* reaction Ti(CH3CH(CH3)O)3(CH3C(CH3)O)* → Ti(CH3CH(CH3)O)3* + CH3C(CH3)O* on N/Ti-terminated TiN(100): r2SCAN+rVV10//rev-vdW-DF2 (remark: this method puts whole depositions too far uphill) reaction energy for separately adsorbed reactants and products 1.44 eV